Simulation summary

tetragonal TaNbWRu (#99) by r2SCAN+SOC -> ΔEf -0.27 eV atom⁻¹
CaAgZnAl2 (Imm2) by AM05 -> calculated band gap 0.00 eV
Pt5InGa (P4/mmm) by PBEsol -> ΔEf -0.35 eV atom⁻¹
tetragonal cadmium diphosphide (CdP2) (#98) by PBEsol+SOC -> calculated band gap 0.56 eV; vs experimental value: CdP2 (phase not stated): band gap 2.02 eV
BiSbSTeSe (Cm), +2% biaxial strain in the (100) plane, other dimensions held by rVV10 -> energy difference ΔE with respect to the unstrained lattice 6.740 meV/atom, average in-plane stress (tensile positive) 1.675 GPa
B20 MnSi (P213) by v2-sregTM -> calculated band gap 0.00 eV; vs experimental value: band gap 0 eV (a metal, no gap)
orthorhombic LaPd4Zn (#65), -3% (100) biaxial strain by HSE06 -> lowest optical-branch frequency at the BZ center (negative for an imaginary mode) 52.92 cm^-1
cubic ScRhSe (#216) by PBEsol -> ΔEf -1.08 eV atom⁻¹
tetragonal ScAl4N5 (#119) by rVV10 -> cell volume per atom 11.5 Å³/atom
orthorhombic Sc3GaO (#47) by rev-vdW-DF2 -> calculated band gap 0.00 eV
monoclinic Sr2Ag3In (#8), pressure: 1 GPa by r2SCAN -> calculated band gap 0.00 eV
tetragonal Y2RuZn2 (#139) by r2SCAN -> ΔEf -0.33 eV atom⁻¹
trigonal Hf2SnSe6 (#164) by HSE06+D3(BJ) -> cell volume per atom 24.0 Å³/atom
tetragonal CuAuCdGeTe4 (#82), cell parameters taken from CuAuCdSiTe4 by PET-OMAD-S (machine-learned potential) (remark: without LO-TO splitting) -> maximum zone-center phonon frequency (no LO-TO splitting) 219 cm^-1
Cd3HgS3Se (P3m1) by PBEsol -> lowest optical-branch frequency at the BZ center (negative for an imaginary mode) 25.74 cm^-1, 300 K lattice thermal conductivity (LTC) transverse to the c axis 3.428 W/(m·K)
TiPd2Zn (I4/mmm) by PBEsol -> density 9.498 g cm⁻³, avg. NN distance rNN 2.700 angstrom, cell parameter a 3.916 angstrom, c lattice constant 7.434 angstrom, mean distance d_avg of the 12 nearest atoms from the Ti site 2.723 angstrom
tetragonal TaAg (#123) by r2SCAN+SOC -> density of states within about 0.2 eV of the Fermi energy 0.830 states/eV per atom
monoclinic Mg4VSbAs6 (#8), cell parameters taken from Mg4VPAs6 by HSE06 -> calculated band gap 0.57 eV
monoclinic Cd3Ga3Sb3SeS2 (#8) by r2SCAN -> cell volume per atom 27.7 Å³/atom
AgBS2 (C2/c), -3% biaxial strain in the (001) plane by HSE06+D3 -> maximum distance from Ag to its first-shell neighbors 2.386 angstrom, out-of-plane strain normal to (001) 2.722 %
orthorhombic KNaC2N2 (#26) by r2SCAN -> average distance from Na to its 4 nearest neighbors 2.475 angstrom
orthorhombic HfVW2 (#65), cell parameters taken from NbVW2 by HSE06 -> density of states within about 0.2 eV of the Fermi energy 0.746 states/eV per atom, Fermi velocity averaged over the Fermi surface 4.792 10⁵ m/s
trigonal Hf2SnS4Se2 (#164) by rVV10 -> ΔEf -1.21 eV atom⁻¹
rhombohedral In2Al2P3As (#160), +1.5% (0001) biaxial strain by DD-r2SCANH -> calculated band gap 1.81 eV